First-principles data

At the DFT (PBEsol) level, Pd6Ge2Si [P-6] (+1.5% biaxial strain in the (0001) plane, other dimensions held) shows a density of states within about 0.2 eV of the Fermi level of 0.218 states/eV per atom.
According to r2SCAN meta-GGA, hcp Mg (under 6 GPa pressure) (remark: doubtful) has a density of states within about 0.2 eV of the Fermi level of 0.302 states/eV per atom.
According to DFT-LDA, Ta2VC3 [Immm] (-1.5% biaxial strain in the (100) plane) has a density of states within about 0.2 eV of the Fermi level of 0.408 states/eV per atom and a mean in-plane stress, positive in tension of -11.39 GPa.
At the AM05 level, Pt$_{2}$Si [P6$_{3}$/mmc, #194] (under 20 GPa pressure) shows a density of states within about 0.2 eV of the Fermi level of 0.442 states/eV per atom.
According to vdW-DF, InGaNAs [R3m, #160] (remark: doubtful) has a density of states within about 0.2 eV of the Fermi level of 0.256 states/eV per atom and a mean Fermi velocity of 3.314 10⁵ m/s.
At the rev-vdW-DF2 level, TiWZn$_{6}$ [P4/mmm, #123] shows a density of states within about 0.2 eV of the Fermi level of 0.351 states/eV per atom.
At the revPBE level, Sc2AgTiN4 [P-6m2] (-1% biaxial strain in the (0001) plane) shows a density of states within about 0.2 eV of the Fermi level of 0.167 states/eV per atom, an energy relative to the unstrained cell of 1.910 meV/atom and a mean in-plane stress, positive in tension of -2.779 GPa.
At the DFT-LDA level, φ-AgIn2 [I4/mcm] (+0.8% biaxial strain in the (001) plane) (remark: doubtful: the k-mesh, or the interpolation on it, may be too coarse) shows a density of states within about 0.2 eV of the Fermi level of 0.389 states/eV per atom, an energy relative to the unstrained cell of 1.089 meV/atom and a mean in-plane stress, positive in tension of 0.665 GPa.
At the DFT (PBE) level, TiWSi4 [Amm2] (+0.8% biaxial strain in the (001) plane) shows a density of states within about 0.2 eV of the Fermi level of 0.546 states/eV per atom, an energy relative to the unstrained cell of 1.415 meV/atom and a mean in-plane stress, positive in tension of 2.320 GPa.
According to DFT (PBEsol), TiTaSi2 [P-6m2] (+2.25% shear strain between [11-20] and [0001]) has a density of states within about 0.2 eV of the Fermi level of 0.420 states/eV per atom, a mean Fermi velocity of 6.538 10⁵ m/s, an energy relative to the unstrained cell of 2.987 meV/atom and a shear stress of 2.794 GPa.
At the DFT (PBEsol) level, MnCoPd$_{3}$Ni$_{3}$ [P$\bar{4}$m2, #115] (+1% (001) biaxial strain, out-of-plane dimension fixed) shows a density of states within about 0.2 eV of the Fermi level of 1.097 states/eV per atom, a spin polarisation near the Fermi level of -69.89 %, a largest spin moment on one atom of 3.521 μB, an energy relative to the unstrained cell of 3.277 meV/atom and a mean in-plane stress, positive in tension of 4.167 GPa.
At the PBE+D2 level, CSi$_{5}$ [P3m1, #156] shows a density of states within about 0.2 eV of the Fermi level of 0.096 states/eV per atom.
According to DFT (PBE), RuNbO$_{4}$ [Cmmm, #65] (+0.8% uniaxial strain parallel to [100]) has a density of states within about 0.2 eV of the Fermi level of 0.536 states/eV per atom, a spin polarisation near the Fermi level of -42.77 %, a largest spin moment on one atom of 0.635 μB, an energy relative to the unstrained cell of 0.762 meV/atom and a uniaxial stress, positive in tension of 2.835 GPa.
According to DFT (PBEsol), Nb$_{2}$Cr$_{2}$CN [P4mm, #99] (biaxially strained by -0.75% in the (001) plane) has a density of states within about 0.2 eV of the Fermi level of 0.398 states/eV per atom, an energy relative to the unstrained cell of 2.680 meV/atom and a mean in-plane stress, positive in tension of -5.263 GPa.
According to DFT-LDA, ordered Sn$_{0.625}$Ge$_{0.375}$ [P$\bar{4}$3m, #215] has a density of states within about 0.2 eV of the Fermi level of 0.057 states/eV per atom.
According to DFT-LDA, MnFeCo3Ni3 [P-4m2] has a density of states within about 0.2 eV of the Fermi level of 1.341 states/eV per atom, a spin polarisation near the Fermi level of 15.48 % and a largest spin moment on one atom of 2.405 μB.
At the r2SCAN meta-GGA level, CoCuGeSi [Pm, #6] (+1.6% uniaxial strain parallel to [010]) shows a density of states within about 0.2 eV of the Fermi level of 0.323 states/eV per atom.
At the WC level, Hf$_{2}$NiCu [Amm2, #38] shows a density of states within about 0.2 eV of the Fermi level of 0.962 states/eV per atom and a mean Fermi velocity of 2.180 10⁵ m/s.
At the WC level, CoAu$_{2}$InSb [P3m1, #156] shows a density of states within about 0.2 eV of the Fermi level of 1.075 states/eV per atom, a spin polarisation near the Fermi level of -64.49 % and a largest spin moment on one atom of 1.620 μB.
According to SCAN, TiMoGeSi3 [C2] (-2.25% biaxial strain in the (001) plane) has a density of states within about 0.2 eV of the Fermi level of 0.350 states/eV per atom.
At the revPBE level, AgCuIn$_{4}$ [I422, #97] (biaxially strained by -3% in the (110) plane) shows a density of states within about 0.2 eV of the Fermi level of 0.344 states/eV per atom.
According to LDA (VWN), ordered CoSi$_{0.5}$Ge$_{0.5}$ [P4/mmm, #123] (-2% uniaxial strain parallel to [110]) has a density of states within about 0.2 eV of the Fermi level of 0.810 states/eV per atom, a mean Fermi velocity of 3.205 10⁵ m/s, a spin polarisation near the Fermi level of -32.21 % and a largest spin moment on one atom of 0.453 μB.
At the DFT-LDA level, Ti$_{4}$CrN$_{5}$ [I4/m, #87] shows a density of states within about 0.2 eV of the Fermi level of 0.538 states/eV per atom, a spin polarisation near the Fermi level of 14.65 % and a largest spin moment on one atom of 1.718 μB.
According to DFT (PBEsol), Ni$_{2}$AuInSb [P3m1, #156] (at the lattice parameters of Ni$_{2}$CuInSb) has a density of states within about 0.2 eV of the Fermi level of 0.383 states/eV per atom.